Calculated properties

According to r²SCAN+D3(BJ)-ATM, AuCuS₂F₂ in #10 ((1,1) superlattice) has an E_form of -0.64 eV atom⁻¹.
At the DFT-r2SCAN level, BaHOCl in P63mc shows an E_form of -2.34 eV atom⁻¹. Experimentally, BaCl2Ba(OH)2 (phase not stated) has a formation enthalpy of -1824.4 kJ/mol (298 K).